Cs2PbSnCl6 (space group P4/mmm) was studied in PBE, where its calculated minimum direct energy gap equals 1.470 eV.